First-principles data

reduced-density amorphous InGaZnO<sub>4</sub> (ρ = 5.24 g cm⁻³), Zn atom (bonded to 4 O at 1.91 to 2.02 Å) (the higher in coupling of 2 such), undefected host, quenched structure no. 7 by LAK on r²SCAN geometries (remark: such values missed their lab check; a learned potential made the glass) => ⁶⁷Zn C_Q 15.4 MHz
O in place of one Ti atom 2.2 Å below the Ti(0001) surface, O relaxes off the site by BEEF-vdW on rescaled rev-vdW-DF2 geometries (remark: the same calculation in rev-vdW-DF2 missed its lab check on pure metals; magnetic, but relaxed without spin; a whole plane shifted sideways, so it may depend on the slab's size; metastable, as a structure with a displaced host atom lies over 1 eV lower) => energy to replace one titanium atom with oxygen, using gaseous H<sub>2</sub>O minus H<sub>2</sub> as the source and solid titanium as the sink -0.93 eV, segregation energy ΔE<sub>seg</sub> referenced to a like site 4.5 Å beneath the surface (negative values favour this site) 0.10 eV
the reaction Al(CH3)3* + MoI4* → Al(CH3)3I* + MoI3* on Mo(110) by harmonic transition-state theory on rev-vdW-DF2 (remark: this method missed its lab check on barriers; an adsorbate has partly split; a pose with a barely broken bond is lower; a bond is so stretched that an adsorbate may be little more than its pieces; close to its periodic image, so may depend on the cell's size; a lower minimum than the products' lies just after the saddle; only an estimate, as no saddle converged; a reactant or product has no intact minimum) => log10(k<sub>rev</sub>/s⁻¹) at 300 °C, per site at unit coverages 13.1
As DB with one Al, one Ga and one In back bond near the Al<sub>2</sub>O<sub>3</sub>/As-terminated In<sub>0.5</sub>Ga<sub>0.5</sub>As(001) interface, 1.1 Å into the In0.5Ga0.5As from interface 1, the upper As-terminated (001) face of In0.5Ga0.5As against Al2O3, total charge 0, reaction: among the atoms of As• + HF, a step that breaks F-H and forms As-H by RPBE (remark: one path at one site in one model; not checked against measurements) => total-energy change from initial to final state -0.66 eV
the gas-phase dissociative ionization e⁻ + c-C4H2F4 → C4HF4⁺ (SMILES FC1(F)[C]=CC1(F)F) (rearranged) + H + 2 e⁻, parent molecule: 3,3,4,4-tetrafluorocyclobutene by ωB97M-V//ωB97X-D3(BJ) => thermodynamic energy threshold E<sub>thr</sub> at 0 K 12.56 eV
anatase TiO2 with 1 V for Ti and 1 N for O in 8 formula units, lowest arrangement found, stress-free, space group Cm, the ideal anatase cell's axes a ≤ b by LDA (remark: the same calculation in r2SCAN+rVV10 missed its lab check) => polar soft-mode frequency ω<sub>SM</sub> along a 256 cm^-1, b-axis soft-mode frequency 195 cm^-1, soft phonon frequency for polarization along c 301 cm^-1, fractional soft-mode contribution to ε<sub>ion</sub> along a 0.69, fractional soft-mode contribution to ε<sub>ion</sub> along b 0.15, soft-mode fraction of the ionic dielectric constant along c 0.30
aqueous [Hf(C<sub>5</sub>H<sub>7</sub>O<sub>2</sub>)(OH)<sub>3</sub>(H<sub>2</sub>O)] complex, distorted octahedral, singlet, ligand bound by 2 carbonyl O; ligand, in any protonation state: acetylacetonate by B3LYP-D4/C-PCM with no outer waters => O–H bond length for the most positively charged H 0.971 Å, ZPVE 449.1 kJ mol⁻¹, co-ordination number of the hafnium centre 6
CH<sub>3</sub> on the Si-terminated (10-12) surface of NbSi<sub>2</sub> by rev-vdW-DF2 (remark: this method missed its lab check) => chemisorption or physisorption energy (negative if bound) -2.55 eV, formation energy referenced to gas-phase CH<sub>4</sub> and H<sub>2</sub> -0.09 eV
gaseous FeF(CO)4, name: tetracarbonylfluoroiron by ωB97M-V//ωB97X-D3(BJ) => Fe 3d contribution to the hole orbital after ionisation without geometry relaxation 67 %, C 2p contribution to the hole orbital after ionisation without geometry relaxation 10 %, C 2s contribution to the hole orbital after ionisation without geometry relaxation 9 %, F 2p contribution to the hole orbital after ionisation without geometry relaxation 5 %, O 2p contribution to the hole orbital after ionisation without geometry relaxation 5 %, r<sub>rms</sub> (ionized orbital, vertical ionization) 1.3 Å
SiH<sub>3</sub>N(C(CH<sub>3</sub>)(NCH<sub>3</sub>))(CH<sub>3</sub>)* → Me-amd* + SiH<sub>3</sub>* on the Cu(111) surface, Me-amd: N,N'-dimethylacetamidinate by r²SCAN+rVV10//rev-vdW-DF2 (remark: the same calculation in rev-vdW-DF2 missed its lab check; it probably has a faster way to split) => forward activation barrier from the adsorbed reactant 0.43 eV, apparent activation energy relative to the gas-phase reactant -1.05 eV
Sc,F-codoped t-ZrO<sub>2</sub> (P42/nmc) with 6.25% Sc on the cation sublattice and 3.12% F on the anion sublattice, stress-free, Zr<sub>30</sub>Sc<sub>2</sub>O<sub>62</sub>F<sub>2</sub> SQS supercell, one configuration by HSE06 (remark: not checked against measurements) => average high-frequency dielectric constant ε<sub>∞</sub> 4.64
reaction MoBr* + H* → Mo* + HBr* on Mo/N-terminated β-Mo2N(001) by rev-vdW-DF2 (remark: this method missed its lab check; the program warned about an electronic state; probably too high; no saddle, and the path may rise further) => ΔE<sub>max</sub> of the proposed path vs. separately adsorbed reactants 2.60 eV
an O vacancy near the interface of Al2O3 on Si(001), 6.7 Å into the amorphous Al2O3 from interface 1, the upper (001) face of Si against Al2O3, at a site bonded to 3 Al by r2SCAN (remark: one site in one model; shallow levels aren't counted; includes a wider rearrangement of the stack; a lower structure may be missing) => stable charge state at the Si VBM 2 e, charge state of lowest formation energy at the Si conduction band minimum 0.00 e
diamond cubic Si (Fd-3m), pair made of aluminum on a lattice site and gallium on a lattice site, charge -1, spin 1/2, about C3v symmetry, nucleus: Si with 4 Si at 2.35 to 2.36 Å, 6.09 Å from the atom with the most spin, mean of 3 alike by DD-PBE0 on HSE06 geometries => net unpaired spin inside the atomic Voronoi polyhedron 0.025 electrons
polar orthorhombic (Pca21) HfO2 with Ti on 6.25% of the cation sites, (111) film at 0% biaxial strain, one quasi-random Hf30Ti2O64 cell, uniform polarization reversal with oxygen crossing the cation planes, through Pbcm by r2SCAN (remark: not checked against measurements) => polarization switching barrier 168.7 meV per formula unit, energy difference between the reversed and initial states at fixed dopant positions 0.1 meV per formula unit, ferroelectric polarization P<sub>s</sub> along c, half of the total reversal 2P_s 70.7 μC/cm²
solid In2(OtBu)6, molecular crystal, space group P-1, 1 formula unit per primitive cell, an ordered model of a disordered crystal by rev-vdW-DF2 => mass density 1.448 g/cm3, frequency of the lowest optical mode at the Γ point 33 cm^-1